compound & symmetry & case & theory & remark & net p-electron spin within the atom's projector augmented-wave sphere [electrons] \\
\hline
monoclinic HfO2 & P21/c & Cu on Hf's site, charge +1, spin 1, about C1 symmetry, nucleus: O with 3 Hf at 2.03 to 2.17 Å, 2.82 Å from the atom with the most spin & HSE06 & a lower, rearranged state exists; the ground state is unsure & 0.025 \\
low quartz (silicon(IV) oxide) & - & P–H defect pair (P_Si–Hᵢ), charge -1, spin 1/2, about C1 symmetry, nucleus: O with 2 Si at 1.61 Å, 3.78 Å from the atom with the most spin & HSE06 & this charge is never the stable one & 0.002 \\